Relaxed structures from a DFT study of these cases:
- Sn on Ga's site with added H near the interface of amorphous SiO2 on β-Ga2O3(-201)
- Sn on Ga's site near the interface of amorphous SiO2 on β-Ga2O3(-201)

They can include metastable forms and reference structures, such as a clean host or a free molecule. Learned potentials proposed many of the starting structures, and made any amorphous part.

A periodic cell (Ga59HO156Si33Sn, charge +2), relaxed in r2SCAN:
250
Lattice="10.5862 0 0 0.3246 10.5813 0 0 0 27.0751" pbc="T T T"
Ga 8.003 0.595 0.349
Ga 4.104 6.828 0.283
Ga 10.272 2.892 0.611
Ga 1.765 4.765 0.668
O 9.786 1.112 0.835
O 3.515 5.168 0.859
O 5.826 7.171 0.891
O 8.061 9.398 0.887
O 8.979 6.54 1.048
O 1.424 3.04 1.133
O 2.071 0.334 1.217
Ga 6.384 8.839 1.272
O 10.771 8.883 1.258
O 6.96 1.635 1.411
O 3.046 7.996 1.375
O 4.124 2.385 1.468
O 6.306 4.482 1.455
O 5.148 10.111 1.51
O 9.091 3.851 1.582
O 0.85 5.963 1.703
Ga 4.566 4.094 2.201
Ga 0.158 0.083 2.259
Ga 5.327 1.215 2.312
Ga 7.453 3.238 2.284
Ga 6.594 6.113 2.317
Ga 9.042 8.456 2.253
Ga 2.482 2.097 2.391
Ga 1.484 7.551 2.403
Ga 3.529 9.611 2.383
Ga 9.706 5.457 2.518
O 7.205 8.001 2.965
O 0.799 1.517 3.322
O 1.714 9.314 3.318
O 9.534 10.051 3.261
O 3.496 0.745 3.442
O 5.794 2.878 3.445
O 2.994 3.671 3.413
O 7.969 5.322 3.447
O 5.096 5.681 3.395
O 10.047 7.287 3.413
O 6.355 0.121 3.649
O 8.524 2.296 3.675
O 4.522 8.559 3.682
O 10.705 4.401 3.769
O 2.308 6.557 3.804
Ga 8.037 0.608 4.138
Ga 10.234 2.684 4.171
Ga 1.849 4.825 4.202
Ga 4.044 6.881 4.23
Ga 6.195 9.049 4.219
Ga 5.605 3.084 5.238
Ga 1.552 9.421 5.193
Ga 3.42 0.944 5.268
Ga 7.796 5.211 5.272
Ga 9.957 7.309 5.263
O 5.087 1.427 5.89
O 7.279 3.56 5.898
O 9.457 5.667 5.945
O 1.03 7.787 5.886
O 3.209 9.861 5.86
O 0.062 0.031 6.001
O 7.894 0.711 6.041
O 6.619 6.4 6.047
O 8.757 8.489 6.023
O 2.273 2.139 6.083
O 10.101 2.808 6.066
O 4.455 4.261 6.066
O 1.691 4.922 6.089
O 3.866 7.039 6.091
O 6.031 9.164 6.063
Ga 0.704 1.556 7.043
Ga 8.316 2.442 7.048
Ga 9.413 10.037 7.006
Ga 6.111 0.358 7.072
Ga 2.908 3.68 7.074
Ga 10.537 4.532 7.077
Ga 5.068 5.787 7.061
Ga 2.107 6.671 7.056
Ga 7.218 7.922 7.075
Ga 4.248 8.806 7.067
O 9.506 1.21 8.078
O 1.117 3.315 8.148
O 3.295 5.424 8.101
O 0.571 6.065 8.149
O 5.464 7.555 8.066
O 2.724 8.194 8.131
O 7.626 9.681 8.06
O 4.878 10.35 8.126
O 6.798 1.853 8.202
O 8.983 3.92 8.186
O 1.68 0.5 8.32
O 6.089 4.73 8.34
O 10.417 8.975 8.283
O 3.922 2.65 8.37
O 8.227 6.85 8.396
Ga 7.79 5.12 8.836
Ga 9.97 7.279 8.767
Ga 1.539 9.39 8.842
Ga 3.366 0.976 8.872
Ga 5.609 3.057 8.947
Ga 9.352 1.353 9.905
Ga 3.135 5.538 9.934
Ga 5.215 7.698 9.876
Ga 7.418 9.92 9.878
Ga 0.951 3.442 10.002
O 6.902 8.221 10.43
O 9.137 10.272 10.431
O 4.819 6.006 10.474
O 0.393 1.808 10.604
O 2.616 3.916 10.623
O 3.128 1.187 10.715
O 9.867 7.337 10.676
O 4.2 8.935 10.708
O 1.35 9.455 10.702
O 5.589 3.245 10.83
O 7.665 5.157 10.769
O 2.071 6.802 10.769
O 5.98 0.391 10.853
O 10.36 4.601 10.941
O 8.304 2.276 11.289
Sn 8.002 7.044 11.563
Ga 10.264 9.222 11.597
Ga 0.581 6.165 11.686
Ga 4.602 10.562 11.721
Ga 5.678 4.911 11.791
Ga 2.711 8.388 11.771
Ga 1.483 0.728 11.89
Ga 6.413 1.886 12.009
Ga 3.522 2.846 12.013
Ga 8.799 4.075 11.977
O 8.668 8.722 12.509
O 6.321 6.489 12.622
O 10.398 0.174 12.663
O 2.997 10.052 12.673
O 4.729 1.576 12.771
O 0.697 7.856 12.831
O 1.932 2.313 12.925
O 4.185 4.445 12.863
Ga 9.128 1.4 12.955
O 1.44 5.149 13.023
O 8.963 5.926 13.008
O 3.666 7.313 13.054
O 6.959 3.68 13.18
O 7.474 0.743 13.388
O 9.693 3.095 13.363
O 5.668 9.467 13.465
Ga 3.085 5.708 13.668
Ga 7.592 9.539 13.722
Ga 0.853 3.535 13.762
Ga 5.381 7.571 13.807
H 5.156 10.04 14.065
Si 8.435 6.535 14.504
O 7.38 7.817 14.514
Si 0.571 7.884 14.473
Si 6.963 3.838 14.851
O 0.88 9.383 14.932
O 1.665 6.841 15.054
O 9.777 7.247 15.075
O 7.771 5.233 15.201
O 7.645 2.523 15.514
O 5.472 3.948 15.498
O 0.708 4.2 15.455
O 4.835 7.164 15.46
O 9.225 0.346 15.591
O 3.125 5.14 15.657
Si 1.489 5.488 15.983
Si 0.47 10.426 16.102
O 1.106 1.145 16.281
Si 8.088 1.238 16.394
O 3.196 2.769 16.39
Si 4.154 4.062 16.42
O 6.832 0.305 16.836
Si 4.848 7.989 16.818
O 3.913 9.341 16.82
O 6.382 8.447 17.143
Si 2.087 1.995 17.293
O 0.93 5.955 17.385
O 0.497 9.523 17.423
O 8.895 1.683 17.701
O 4.444 4.541 17.936
O 4.219 7.112 18.029
Si 6.747 9.771 18.001
O 3.009 1.036 18.178
O 8.104 4.116 18.163
O 1.279 2.951 18.318
Si 3.797 10.095 18.28
O 9.111 6.416 18.69
Si 4.847 5.864 18.835
O 6.448 6.078 18.773
Si 10.73 6.268 18.781
O 5.353 10.112 18.805
Si 8.438 2.7 18.864
Si 0.979 9.198 18.944
O 8.003 9.528 18.99
Si 7.88 5.433 19.091
O 2.574 9.422 19.12
O 0.723 7.656 19.314
O 7.058 2.172 19.532
Si 0.606 3.43 19.736
O 0.508 5.043 19.744
O 10.544 10.111 19.819
O 9.706 2.797 19.853
O 4.287 5.856 20.341
Si 8.999 9.792 20.262
O 7.869 4.945 20.627
Si 6.916 1.542 21.037
O 1.414 3.039 21.049
O 8.08 0.438 21.098
O 5.458 0.881 21.239
O 9.103 8.542 21.284
O 3.292 10.288 21.712
Si 7.281 4.334 22.021
Si 4.375 5.574 21.959
O 7.308 2.716 22.066
Si 4.126 0.807 22.159
O 3.535 2.291 22.213
O 5.72 4.708 22.178
Si 2.325 3.329 22.353
O 3.009 4.792 22.357
O 0.878 8.786 22.523
Si 9.819 8.645 22.748
Si 2.155 9.774 22.817
O 4.505 6.877 22.915
O 8.263 4.907 23.156
O 1.179 0.576 23.313
O 9.265 9.995 23.475
O 9.315 7.335 23.556
O 4.587 0.468 23.668
O 1.434 3.097 23.712
O 3.064 9.182 24.013
Si 8.261 6.213 24.111
O 6.725 6.636 24.233
Si 0.894 1.723 24.389
Si 5.211 7.163 24.382
Si 4.402 9.883 24.643
O 9.899 1.6 24.73
O 5.508 8.736 24.711
Si 8.979 0.234 24.866
O 7.658 0.706 25.641
O 8.706 5.796 25.594
O 4.269 6.621 25.567
O 1.63 1.443 25.826
O 9.918 9.695 25.895
O 4.067 10.501 26.107
O 0.238 7.222 26.301
O 1.802 9.377 26.324
Si 2.245 0.181 26.651
O 10.71 4.63 26.701
Si 9.781 6.038 26.744
Si 0.369 8.777 26.673

A periodic cell (Ga59HO156Si33Sn, charge +1, net moment 1 μB), relaxed in r2SCAN:
250
Lattice="10.5862 0 0 0.3246 10.5813 0 0 0 27.0751" pbc="T T T"
Ga 4.108 6.824 0.283
Ga 8.008 0.584 0.353
Ga 10.279 2.878 0.605
Ga 1.774 4.752 0.658
O 9.796 1.097 0.822
O 3.526 5.155 0.832
O 5.835 7.162 0.876
O 8.067 9.385 0.874
O 8.987 6.532 1.035
O 1.434 3.025 1.112
O 2.078 0.325 1.208
O 10.777 8.874 1.245
Ga 6.391 8.829 1.277
O 6.961 1.631 1.397
O 6.311 4.467 1.439
O 3.047 7.989 1.365
O 4.13 2.372 1.456
O 5.152 10.101 1.497
O 9.092 3.845 1.553
O 0.851 5.961 1.67
Ga 4.573 4.081 2.191
Ga 9.049 8.443 2.246
Ga 0.165 0.071 2.256
Ga 5.333 1.204 2.309
Ga 7.462 3.229 2.279
Ga 6.601 6.098 2.302
Ga 2.489 2.087 2.385
Ga 1.485 7.539 2.398
Ga 3.536 9.601 2.382
Ga 9.715 5.444 2.507
O 7.214 7.985 2.951
O 9.54 10.039 3.247
O 0.809 1.507 3.306
O 1.722 9.303 3.308
O 3.507 0.734 3.436
O 5.802 2.862 3.436
O 3 3.664 3.391
O 7.977 5.296 3.421
O 5.095 5.67 3.367
O 10.062 7.274 3.398
O 6.371 0.101 3.627
O 8.541 2.276 3.649
O 0.136 4.378 3.736
O 4.537 8.543 3.662
O 2.314 6.534 3.778
Ga 8.047 0.594 4.14
Ga 10.246 2.668 4.175
Ga 1.859 4.806 4.207
Ga 4.046 6.868 4.215
Ga 6.207 9.034 4.217
Ga 5.62 3.054 5.236
Ga 1.557 9.412 5.19
Ga 3.426 0.934 5.269
Ga 7.812 5.192 5.253
Ga 9.973 7.302 5.257
O 3.221 9.845 5.845
O 5.098 1.399 5.886
O 7.295 3.541 5.875
O 9.475 5.651 5.912
O 1.05 7.772 5.874
O 0.08 0.022 6.003
O 7.902 0.703 6.032
O 6.627 6.393 5.986
O 8.769 8.494 5.994
O 2.278 2.13 6.069
O 10.113 2.795 6.055
O 4.454 4.225 6.051
O 1.701 4.903 6.081
O 3.862 7.016 6.069
O 6.034 9.156 6.053
Ga 8.329 2.429 7.045
Ga 5.085 5.753 7.008
Ga 7.243 7.909 7.041
Ga 9.418 10.036 7.016
Ga 6.116 0.344 7.089
Ga 0.725 1.542 7.062
Ga 2.916 3.65 7.093
Ga 10.546 4.521 7.067
Ga 2.119 6.651 7.058
Ga 4.253 8.8 7.054
O 5.477 7.51 7.984
O 9.524 1.193 8.066
O 1.126 3.297 8.137
O 3.299 5.401 8.094
O 0.576 6.056 8.135
O 2.753 8.179 8.145
O 7.623 9.669 8.058
O 6.806 1.844 8.202
O 8.998 3.91 8.166
O 4.892 10.309 8.161
O 1.731 0.489 8.337
O 6.107 4.719 8.305
O 10.429 8.959 8.268
O 3.934 2.615 8.391
O 8.237 6.83 8.353
Ga 7.807 5.103 8.843
Ga 9.971 7.266 8.776
Ga 1.546 9.383 8.829
Ga 3.412 0.945 8.974
Ga 5.62 3.059 8.962
Ga 5.271 7.518 9.763
Ga 9.314 1.357 9.902
Ga 3.096 5.506 9.934
Ga 7.334 9.942 9.887
Ga 0.918 3.42 9.994
O 4.806 5.908 10.45
O 6.871 8.196 10.378
O 9.083 10.268 10.406
O 0.388 1.771 10.577
O 2.587 3.884 10.621
O 9.86 7.33 10.676
O 1.349 9.431 10.692
O 3.164 1.146 10.818
O 5.59 3.241 10.84
O 7.663 5.153 10.763
O 2.042 6.77 10.777
O 4.264 8.708 10.798
O 5.906 0.401 10.905
O 10.34 4.575 10.944
O 8.299 2.28 11.301
Sn 7.97 7.046 11.572
H 4.884 8.604 11.552
Ga 10.22 9.23 11.56
Ga 0.543 6.137 11.69
Ga 5.673 4.886 11.835
Ga 2.577 8.348 11.85
Ga 1.467 0.726 11.873
Ga 6.42 1.902 12.013
Ga 3.486 2.87 12.033
Ga 8.78 4.074 11.995
Ga 4.303 0.085 12.133
O 8.665 8.715 12.504
O 10.381 0.163 12.639
O 6.277 6.482 12.615
O 2.944 10.02 12.687
O 0.712 7.868 12.838
O 4.751 1.724 12.892
O 1.906 2.302 12.946
O 4.149 4.458 12.876
Ga 9.113 1.383 12.978
O 1.408 5.145 13.048
O 8.948 5.936 13.023
O 3.618 7.31 13.071
O 5.67 9.344 13.131
O 6.949 3.722 13.197
O 7.441 0.767 13.385
O 9.673 3.084 13.388
Ga 7.449 9.548 13.59
Ga 3.058 5.71 13.682
Ga 0.828 3.527 13.786
Ga 5.358 7.628 13.807
Si 8.4 6.571 14.506
O 7.337 7.831 14.508
Si 0.547 7.906 14.483
Si 6.953 3.872 14.865
O 0.873 9.403 14.945
O 1.628 6.854 15.076
O 9.747 7.284 15.075
O 7.765 5.259 15.226
O 7.625 2.553 15.533
O 5.461 3.989 15.517
O 0.697 4.199 15.485
O 4.792 7.209 15.46
O 9.236 0.397 15.6
O 3.103 5.16 15.686
Si 1.464 5.5 15.997
Si 0.466 10.453 16.107
O 1.113 1.163 16.302
Si 8.081 1.264 16.395
O 3.201 2.785 16.417
Si 4.144 4.088 16.433
Si 4.816 8.03 16.814
O 6.832 0.342 16.872
O 3.874 9.375 16.852
O 6.351 8.48 17.154
Si 2.083 2.02 17.31
O 0.907 5.968 17.403
O 0.487 9.551 17.434
O 8.89 1.714 17.706
O 4.434 4.564 17.953
O 4.202 7.142 18.034
Si 6.728 9.799 18.006
O 2.986 1.069 18.226
O 8.09 4.145 18.171
O 1.269 2.986 18.329
Si 3.78 10.126 18.305
O 9.096 6.445 18.708
Si 4.834 5.896 18.834
O 6.435 6.111 18.782
Si 10.714 6.294 18.792
O 5.339 10.145 18.824
Si 8.43 2.727 18.864
Si 0.967 9.223 18.951
O 7.979 9.538 19.005
Si 7.864 5.462 19.096
O 2.557 9.449 19.149
O 0.709 7.681 19.324
O 7.052 2.197 19.541
Si 0.592 3.461 19.742
O 0.49 5.073 19.765
O 10.527 10.132 19.829
O 9.692 2.827 19.861
O 4.28 5.88 20.346
Si 8.983 9.806 20.264
O 7.85 4.97 20.632
Si 6.913 1.561 21.04
O 8.069 0.452 21.107
O 1.397 3.066 21.058
O 5.454 0.904 21.244
O 9.094 8.554 21.285
O 3.294 10.306 21.708
Si 7.272 4.35 22.022
Si 4.37 5.591 21.958
O 7.305 2.733 22.073
Si 4.12 0.831 22.156
O 3.527 2.313 22.203
O 5.709 4.717 22.186
Si 2.317 3.349 22.355
O 3.003 4.812 22.364
O 0.88 8.797 22.515
Si 9.82 8.656 22.743
Si 2.154 9.789 22.808
O 4.509 6.894 22.911
O 8.26 4.919 23.154
O 1.175 0.591 23.298
O 9.269 10.007 23.47
O 9.32 7.344 23.552
O 4.574 0.498 23.669
O 1.435 3.107 23.718
O 3.064 9.197 24.002
Si 8.267 6.223 24.112
O 6.732 6.65 24.234
Si 0.898 1.728 24.388
Si 5.218 7.181 24.376
Si 4.403 9.897 24.633
O 9.905 1.604 24.734
O 5.518 8.758 24.679
Si 8.986 0.235 24.867
O 7.664 0.701 25.64
O 8.718 5.797 25.587
O 4.275 6.647 25.56
O 1.644 1.435 25.814
O 9.93 9.688 25.88
O 4.075 10.497 26.102
O 0.247 7.217 26.283
O 1.809 9.371 26.311
Si 2.252 0.173 26.648
O 10.722 4.621 26.68
Si 9.798 6.03 26.738
Si 0.378 8.77 26.664

A periodic cell (Ga59HO156Si33Sn), relaxed in r2SCAN:
250
Lattice="10.5862 0 0 0.3246 10.5813 0 0 0 27.0751" pbc="T T T"
Ga 4.101 6.829 0.294
Ga 7.997 0.59 0.365
Ga 10.267 2.887 0.639
Ga 1.766 4.757 0.685
O 9.785 1.105 0.83
O 3.518 5.159 0.839
O 5.826 7.172 0.885
O 8.052 9.391 0.881
O 8.975 6.543 1.048
O 1.429 3.023 1.118
O 2.07 0.326 1.204
Ga 6.378 8.837 1.307
O 10.774 8.879 1.254
O 6.942 1.642 1.395
O 6.298 4.475 1.445
O 3.033 7.995 1.365
O 4.118 2.377 1.466
O 5.134 10.11 1.501
O 9.07 3.865 1.557
O 0.833 5.975 1.675
Ga 4.564 4.084 2.21
Ga 0.156 0.071 2.27
Ga 5.319 1.209 2.326
Ga 7.445 3.236 2.295
Ga 6.588 6.103 2.316
Ga 9.039 8.445 2.252
Ga 2.479 2.089 2.4
Ga 1.48 7.541 2.421
Ga 3.526 9.604 2.401
Ga 9.696 5.455 2.534
O 7.206 7.988 2.959
O 9.529 10.041 3.247
O 0.794 1.513 3.309
O 1.71 9.307 3.317
O 3.488 0.736 3.443
O 5.787 2.871 3.442
O 2.985 3.67 3.399
O 7.957 5.305 3.439
O 5.085 5.673 3.377
O 10.047 7.278 3.405
O 6.371 0.09 3.612
O 8.54 2.268 3.633
O 0.134 4.368 3.723
O 4.542 8.528 3.652
O 2.322 6.525 3.776
Ga 8.038 0.596 4.152
Ga 10.232 2.67 4.199
Ga 1.846 4.809 4.229
Ga 6.199 9.035 4.237
Ga 4.048 6.865 4.252
Ga 1.533 9.417 5.213
Ga 3.396 0.935 5.288
Ga 5.589 3.079 5.251
Ga 7.774 5.21 5.283
Ga 9.934 7.313 5.271
O 5.084 1.402 5.839
O 7.281 3.54 5.849
O 1.024 7.764 5.842
O 3.211 9.832 5.821
O 9.459 5.647 5.886
O 0.046 0.032 6
O 7.89 0.708 6.026
O 6.583 6.402 6.013
O 8.727 8.501 5.98
O 2.24 2.138 6.068
O 10.086 2.802 6.065
O 4.428 4.255 6.059
O 1.663 4.914 6.09
O 3.847 7.026 6.09
O 6.017 9.152 6.056
Ga 9.391 10.039 7.027
Ga 6.09 0.355 7.073
Ga 0.682 1.553 7.089
Ga 8.298 2.447 7.067
Ga 2.883 3.666 7.1
Ga 10.501 4.541 7.097
Ga 5.047 5.78 7.089
Ga 2.071 6.665 7.071
Ga 7.201 7.912 7.079
Ga 4.224 8.792 7.089
O 7.622 9.674 8.033
O 9.492 1.21 8.09
O 6.756 1.867 8.126
O 1.09 3.312 8.147
O 8.949 3.952 8.143
O 3.256 5.412 8.092
O 0.523 6.081 8.137
O 5.447 7.54 8.066
O 2.674 8.195 8.093
O 4.85 10.346 8.068
O 1.7 0.476 8.31
O 3.912 2.611 8.344
O 6.093 4.702 8.308
O 8.228 6.823 8.324
O 10.403 8.95 8.255
Ga 9.929 7.284 8.835
Ga 3.382 0.941 8.931
Ga 7.771 5.128 8.896
Ga 1.511 9.385 8.865
Ga 5.589 3.043 8.955
Ga 3.074 5.539 9.942
Ga 5.215 7.661 9.914
Ga 7.411 9.895 9.868
Ga 9.319 1.379 9.958
Ga 0.931 3.428 10.024
O 4.781 5.953 10.407
O 6.926 8.188 10.378
O 9.12 10.267 10.419
O 5.897 0.438 10.622
O 0.414 1.769 10.573
O 2.607 3.892 10.591
O 4.105 8.92 10.574
O 1.98 6.791 10.739
O 9.781 7.352 10.72
O 1.288 9.433 10.699
O 3.167 1.163 10.75
O 5.505 3.223 10.823
O 7.639 5.211 10.777
O 10.338 4.582 10.943
O 8.181 2.467 10.952
Ga 10.225 9.269 11.643
Ga 0.494 6.175 11.711
Sn 7.923 7.093 11.712
Ga 6.526 1.791 11.834
Ga 5.674 4.897 11.774
Ga 2.681 8.377 11.753
Ga 4.662 10.397 11.771
Ga 1.48 0.74 11.899
Ga 3.584 2.796 11.947
Ga 8.748 4.005 11.948
O 6.192 6.516 12.512
O 8.648 8.786 12.605
O 2.94 10.037 12.64
O 10.403 0.195 12.697
O 4.819 1.539 12.74
O 4.183 4.405 12.843
O 0.628 7.862 12.845
O 1.979 2.316 12.908
H 8.017 9.501 12.859
O 1.445 5.168 13.001
O 8.987 5.901 13.013
O 3.669 7.332 12.977
O 5.678 9.476 13.093
O 7.446 0.808 13.151
O 7.003 3.764 13.155
O 9.706 3.004 13.316
Ga 9.139 1.24 13.454
Ga 3.13 5.739 13.574
Ga 0.857 3.539 13.683
Ga 5.508 7.78 13.773
Ga 5.295 0.406 14.454
Si 8.434 6.457 14.549
O 7.292 7.533 14.499
Si 0.529 7.866 14.482
Si 7.019 3.837 14.813
O 1.661 6.849 15.038
O 0.877 9.364 14.965
O 9.774 7.208 15.119
O 7.989 5.061 15.273
O 0.771 4.163 15.411
O 4.717 7.341 15.37
O 9.332 0.528 15.483
O 7.6 2.452 15.469
O 5.534 4.013 15.48
O 3.166 5.167 15.641
Si 1.521 5.476 15.921
Si 0.54 10.476 16.067
O 1.217 1.155 16.262
Si 8.128 1.257 16.402
O 3.277 2.801 16.403
Si 4.21 4.114 16.386
Si 4.789 8.063 16.763
O 3.827 9.392 16.888
O 7 0.297 17.018
O 6.325 8.49 17.141
Si 2.158 2.037 17.283
O 0.954 5.908 17.346
O 0.43 9.665 17.442
O 9.001 1.776 17.644
O 4.507 4.577 17.917
O 4.215 7.141 17.992
Si 6.741 9.746 18.052
O 3.042 1.106 18.241
O 8.065 4.126 18.182
O 1.309 2.989 18.291
Si 3.785 10.147 18.327
Si 10.761 6.275 18.717
O 9.139 6.407 18.665
Si 8.487 2.719 18.841
Si 4.867 5.915 18.799
O 6.47 6.145 18.795
O 5.345 10.13 18.849
Si 0.945 9.253 18.93
Si 7.889 5.463 19.082
O 7.937 9.408 19.1
O 0.729 7.688 19.216
O 2.524 9.516 19.163
O 7.141 2.115 19.518
Si 0.649 3.475 19.704
O 0.557 5.088 19.733
O 9.744 2.848 19.841
O 10.493 10.092 19.86
O 4.307 5.887 20.32
Si 8.963 9.736 20.315
O 7.895 4.989 20.629
Si 6.949 1.537 21.032
O 1.448 3.067 21.024
O 8.054 0.385 21.163
O 5.467 0.929 21.236
O 9.114 8.492 21.338
O 3.32 10.297 21.715
Si 4.398 5.59 21.93
O 7.344 2.733 22.037
Si 7.305 4.352 22.003
Si 4.145 0.825 22.161
O 3.541 2.301 22.234
O 5.738 4.712 22.157
Si 2.337 3.348 22.341
O 3.033 4.806 22.344
O 0.906 8.776 22.54
Si 9.848 8.625 22.785
Si 2.176 9.78 22.812
O 4.532 6.88 22.907
O 8.273 4.908 23.16
O 1.191 0.584 23.29
O 9.296 9.981 23.497
O 9.352 7.319 23.605
O 4.612 0.477 23.667
O 1.435 3.106 23.694
O 3.086 9.191 24.006
Si 8.278 6.201 24.134
O 6.743 6.634 24.241
Si 0.911 1.725 24.377
Si 5.228 7.166 24.38
Si 4.424 9.887 24.639
O 9.919 1.596 24.724
O 5.533 8.742 24.686
Si 8.998 0.233 24.882
O 7.674 0.711 25.644
O 8.711 5.77 25.613
O 4.281 6.641 25.565
O 1.663 1.432 25.799
O 9.929 9.696 25.909
O 4.082 10.491 26.102
O 0.234 7.22 26.291
O 1.808 9.371 26.305
Si 2.256 0.17 26.648
O 10.721 4.623 26.698
Si 0.38 8.77 26.68
Si 9.793 6.029 26.763
